Q: What does DFT-r2SCAN give for S on O's site next to Ti on Hf's site in monoclinic HfO2 in P21/c (in its lowest form at each charge) (remark: not checked against measurements)?
A: The relaxation volume (charge -2, Fermi level at the valence band top) is 6.1 Å³ and the relaxation volume (charge -2, Fermi level at the conduction band bottom) is 4.3 Å³.